DFT results

Q: What does HSE06 give for Ti3Pd4 (I4/mmm)?
A: The calculated electronic band gap is 0.0 eV.

Task: estimate the MS0 result for neutral Li in an interstitial position in rhombohedral ordered Cd₀.₅Zn₁.₅SnO₄ (#166) (vs. pure elements, 28 atoms/cell) (remark: doubtful: it includes the strain energy of another functional's geometry).
Answer: E_f -0.6 eV

Task: estimate the PBEsol result for Pt incorporated on the Ir sublattice (next to 8 Ir and 4 Ni) in tetragonal Ir₃Ni₄ (#139) (sublattice concentration 1/15).
Answer: substitution energy 0.1 eV

Q: What does r2SCAN+rVV10 give for neutral Cl on the Ge site in monoclinic MnGeCl₄ (#12) (supercell of 36 atoms)?
A: The total spin moment per cell is 29 Bohr magnetons and the largest atomic spin magnetic moment is 4.536 Bohr magnetons.

Q: What does r2SCAN give for a neutral native Mg interstitial in rhombohedral MgNi₂AsO₆ (#146) (supercell of 40 atoms)?
A: The largest atomic shift in the host crystal is 0.296 Å.

Q: What does PBEsol give for orthorhombic ordered Ti₂PtSi₁.₅Ge₀.₅ (#38)?
A: The cell volume per atom is 15 A^3/atom.

Q: What does PBEsol give for Ru incorporated on the Fe sublattice (site 1 of 4) in tetragonal Fe₉CoPt₂ (#123) (sublattice concentration 1/18)?
A: The substitution energy is 0.9 eV.

Task: estimate the r2SCAN+SOC result for a neutral vacancy on the Ca sublattice (next to 12 Ag, 3 Ca and 1 Ga) in monoclinic Ca₃Ag₈Ga (#8) (supercell of 36 atoms).
Answer: average DOS within approximately ±0.4 eV of the Fermi level 0.402 states/eV per atom